{"compound": "Mg2RuZn3", "space_group": "R-3m", "method": "r²SCAN", "worst-axis resistivity scaling figure of merit ρ0 × λ [×10⁻¹⁶ Ω m²]": 20.7}
{"compound": "Sr2Ni4GaGe3", "space_group": "P-4m2", "method": "r²SCAN", "worst-axis resistivity scaling figure of merit ρ0 × λ [×10⁻¹⁶ Ω m²]": 24.6}
{"compound": "Ce2Tc3Cu", "space_group": "C2/m", "method": "r²SCAN", "worst-axis resistivity scaling figure of merit ρ0 × λ [×10⁻¹⁶ Ω m²]": 18.6}
{"compound": "ScMg2Au3", "space_group": "P-3m1", "method": "r²SCAN", "worst-axis resistivity scaling figure of merit ρ0 × λ [×10⁻¹⁶ Ω m²]": 12.4}
{"compound": "TlCu4S3", "space_group": "P4/mmm", "method": "r²SCAN", "worst-axis resistivity scaling figure of merit ρ0 × λ [×10⁻¹⁶ Ω m²]": 81.3}
{"compound": "Sc3Au5", "space_group": "P4/mmm", "method": "r²SCAN", "worst-axis resistivity scaling figure of merit ρ0 × λ [×10⁻¹⁶ Ω m²]": 18.0}
{"compound": "TaPd3Au2", "space_group": "Cmmm", "method": "r²SCAN", "worst-axis resistivity scaling figure of merit ρ0 × λ [×10⁻¹⁶ Ω m²]": 40.0}
{"compound": "Ti3Mo2Pt", "space_group": "Cmmm", "method": "r²SCAN", "worst-axis resistivity scaling figure of merit ρ0 × λ [×10⁻¹⁶ Ω m²]": 12.9}
{"compound": "Y4SnBi2", "space_group": "I-42d", "method": "r2SCAN+rVV10", "worst-axis resistivity scaling figure of merit ρ0 × λ [×10⁻¹⁶ Ω m²]": 52.9, "transport spin polarisation [%]": 100}
{"compound": "CaPtZn2", "space_group": "Pnma", "method": "r²SCAN", "worst-axis resistivity scaling figure of merit ρ0 × λ [×10⁻¹⁶ Ω m²]": 26.1}
{"compound": "ordered SrIn2.5Al1.5", "space_group": "P-4m2", "method": "r²SCAN", "worst-axis resistivity scaling figure of merit ρ0 × λ [×10⁻¹⁶ Ω m²]": 105}
{"compound": "Ba2Sr3In4", "space_group": "P-3m1", "method": "r²SCAN", "worst-axis resistivity scaling figure of merit ρ0 × λ [×10⁻¹⁶ Ω m²]": 43.1}
{"compound": "Y4Mg3", "space_group": "P6/mmm", "method": "r²SCAN", "worst-axis resistivity scaling figure of merit ρ0 × λ [×10⁻¹⁶ Ω m²]": 15.9}
{"compound": "Y2ScRhGa3Si2", "space_group": "Amm2", "method": "r²SCAN", "worst-axis resistivity scaling figure of merit ρ0 × λ [×10⁻¹⁶ Ω m²]": 38.4}
{"compound": "Zr6Pb2O", "space_group": "P4/mnc", "method": "r²SCAN", "worst-axis resistivity scaling figure of merit ρ0 × λ [×10⁻¹⁶ Ω m²]": 30.4}
{"compound": "FeRh5Pt6", "space_group": "Immm", "method": "r²SCAN", "worst-axis resistivity scaling figure of merit ρ0 × λ [×10⁻¹⁶ Ω m²]": 14.7}
{"compound": "Pd3S8", "space_group": "R-3", "method": "r²SCAN", "worst-axis resistivity scaling figure of merit ρ0 × λ [×10⁻¹⁶ Ω m²]": 19.8}
{"compound": "CaPdAuGe", "space_group": "P4/nmm", "method": "r²SCAN", "worst-axis resistivity scaling figure of merit ρ0 × λ [×10⁻¹⁶ Ω m²]": 16.0}
{"compound": "SrBi3Ru4O14", "space_group": "C2", "method": "r²SCAN", "worst-axis resistivity scaling figure of merit ρ0 × λ [×10⁻¹⁶ Ω m²]": 96.3, "transport spin polarisation [%]": -3}
{"compound": "Y4AuSeS2", "space_group": "P2/m", "method": "r²SCAN", "worst-axis resistivity scaling figure of merit ρ0 × λ [×10⁻¹⁶ Ω m²]": 25.6}
{"compound": "Sc2MnCo5B2", "space_group": "P4/mbm", "method": "r²SCAN", "worst-axis resistivity scaling figure of merit ρ0 × λ [×10⁻¹⁶ Ω m²]": 58.3}
{"compound": "MgNbIr2", "space_group": "I4/mmm", "method": "r²SCAN", "worst-axis resistivity scaling figure of merit ρ0 × λ [×10⁻¹⁶ Ω m²]": 119}
{"compound": "Y2CuSn6", "space_group": "Cmmm", "method": "r²SCAN", "worst-axis resistivity scaling figure of merit ρ0 × λ [×10⁻¹⁶ Ω m²]": 50.1}
{"compound": "CaLa2Pd4Ge3", "space_group": "P-4m2", "method": "r²SCAN", "worst-axis resistivity scaling figure of merit ρ0 × λ [×10⁻¹⁶ Ω m²]": 29.5}